First-principles data

Calculations on conduction electrons in wurtzite boron monoarsenide (P6$_{3}$mc) with HSE06+SOC yield a Seebeck coefficient at 900 K (doping 1e+18 per cm³) of -696 μV/K, a Seebeck coefficient at 900 K (doping 1e+19 per cm³) of -498 μV/K, a Seebeck coefficient at 900 K (doping 1e+20 per cm³) of -306 μV/K and a Seebeck coefficient at 900 K (doping 1e+21 per cm³) of -146 μV/K.

With HSE06+SOC, we obtain for holes in thallium bismuth disulfide (R-3m) a Seebeck coefficient at 900 K (doping 1e+18 per cm³) of 39 μV/K, a Seebeck coefficient at 900 K (doping 1e+19 per cm³) of 279 μV/K and a Seebeck coefficient at 900 K (doping 1e+20 per cm³) of 205 μV/K.

With r2SCAN meta-GGA, we obtain for TaMnIrAl (F-43m) a mean electronic permittivity of 24.05.

With r2SCAN meta-GGA, we obtain for AgCuIn$_{2}$Sn$_{2}$S$_{8}$ (Imm2) a highest polar longitudinal frequency of 372 cm-1.

Calculations on InGaF$_{6}$ (R-3) with r2SCAN meta-GGA yield a highest phonon frequency of 633 cm-1, a highest longitudinal phonon frequency at gamma of 633 cm-1, a mean phonon frequency of 290 cm-1, a Debye temperature of the mean phonon frequency of 557 K, a widest phonon gap of 19 cm-1 and a zero point energy of 54.0 meV/atom.

With r²SCAN+SOC, we obtain for holes in Ag$_{2}$In$_{2}$SeS$_{3}$ (C2) (remark: The undoped crystal's own electrons and holes change the coefficient by 10 μV/K or more up to 10¹⁹ per cm³ at 900 K, and the second set's often at heavier doping and lower temperature too. Those values hang on the gap, and on giving electrons and holes the same relaxation time. r2SCAN usually makes a gap too narrow. HSE06 gives these bands a gap of 1.36 eV) a Seebeck coefficient at 600 K (doping 1e+18 per cm³) of 632 μV/K, a Seebeck coefficient at 600 K (doping 1e+19 per cm³) of 438 μV/K, a Seebeck coefficient at 600 K (doping 1e+20 per cm³) of 256 μV/K and a Seebeck coefficient at 600 K (doping 1e+21 per cm³) of 122 μV/K.

Calculations on BaCoP$_{2}$O$_{7}$ (P-1) with r²SCAN+U and HSE06 yield a static dielectric constant of 8.4.

Calculations on holes in cinnabar-type mercury(II) selenide with HSE06+SOC yield a highest power factor over relaxation time (300 K) of 12 ×10¹⁰ W/(m K² s), a highest power factor over relaxation time (600 K) of 27 ×10¹⁰ W/(m K² s) and a highest power factor over relaxation time (900 K) of 44 ×10¹⁰ W/(m K² s).

Calculations on defect chalcopyrite HgAl$_{2}$S$_{4}$ (temperature: 600 K) with r2SCAN meta-GGA yield a frequency below which heat is carried (50%) of 32 cm-1 and a frequency below which heat is carried (90%) of 151 cm-1.

Calculations on benitoite-type KMgP$_{3}$O$_{9}$ with r2SCAN meta-GGA (remark: signs depend on the cell's orientation) yield an electrons' part of the Pockels coefficient (r22) of 0.17 pm/V.

Calculations on Cu$_{2}$BeSiTe$_{4}$ (I-42m) with r²SCAN+rVV10 yield a highest phonon frequency of 475 cm-1, a highest longitudinal phonon frequency at gamma of 475 cm-1, a mean phonon frequency of 183 cm-1, a Debye temperature of the mean phonon frequency of 351 K, a widest phonon gap of 115 cm-1 and a zero point energy of 34.1 meV/atom.

With r²SCAN+SOC, we obtain for alpha-Na2PtO3 (C2/c) a undoped conductivity over relaxation time (900 K) of 0.00012 ×10¹⁸ per Ω m s.